compound  symmetry  theory  ΔH$_f$ [eV atom⁻¹]
Ca$_2$MnPt$_4$Ge$_3$  P$\bar{4}$m2, no. 115  r2SCAN  -0.84
Ba$_3$Sn$_2$Ge$_2$  Immm, no. 71  r2SCAN  -0.68